Calculated properties

According to r²SCAN, Eu1 H1 O1 [R-3m, rhombohedral] ((0001)-plane biaxial strain: -3%) has a minimum optical phonon frequency ω_min at the Γ point (imaginary modes negative) of 101.6 cm^-1.
According to SevenNet-l3i5 (machine-learned potential), Cd4 S1 Se3 Te2 Zn2 [C2, monoclinic] has a minimum optical phonon frequency ω_min at the Γ point (imaginary modes negative) of 34.30 cm^-1.
At the PBEsol level, C4 Hf1 Ti4 [I4/m, tetragonal] shows a minimum optical phonon frequency ω_min at the Γ point (imaginary modes negative) of 147.3 cm^-1.
At the r²SCAN level, InAl3P3As [P3m1] shows a minimum optical phonon frequency ω_min at the Γ point (imaginary modes negative) of 58.48 cm^-1.
According to PBEsol, Cu2CoSiS4 [I-42m] (remark: not the ground state) has a minimum optical phonon frequency ω_min at the Γ point (imaginary modes negative) of 91.59 cm^-1.
At the r²SCAN level, Ba2 La1 Nb1 O6 [C2/m, monoclinic] shows a minimum optical phonon frequency ω_min at the Γ point (imaginary modes negative) of 64.26 cm^-1.
At the MACE-MPA-0 (machine-learned potential) level, Mg1 Rh1 Zr2 [P4mm, tetragonal] (under 4.5 GPa pressure) shows a minimum optical phonon frequency ω_min at the Γ point (imaginary modes negative) of 117.5 cm^-1.
At the HSE06 level, Al1 Ni2 Pd1 [P4/mmm, tetragonal] (-1.5% strain along the [001] axis, no transverse cell relaxation) shows a minimum optical phonon frequency ω_min at the Γ point (imaginary modes negative) of 158.8 cm^-1.
At the PBEsol level, Hg2 Mg1 Te5 Zn2 [Imm2, orthorhombic] shows a minimum optical phonon frequency ω_min at the Γ point (imaginary modes negative) of 17.73 cm^-1.
According to HISS, La1 Si1 Zn1 [P63/mmc, hexagonal] has a minimum optical phonon frequency ω_min at the Γ point (imaginary modes negative) of 108.8 cm^-1.
According to PET-OMAD-S (machine-learned potential), Al4 As1 B2 Sb5 [P3m1, trigonal] (strained +2.25% in shear between [0001] and [1-100]) has a minimum optical phonon frequency ω_min at the Γ point (imaginary modes negative) of 29.58 cm^-1.
At the PBE0-1/3 level, Cu1 In1 Se1 Sn1 Te3 [P1, triclinic] shows a minimum optical phonon frequency ω_min at the Γ point (imaginary modes negative) of 53.15 cm^-1.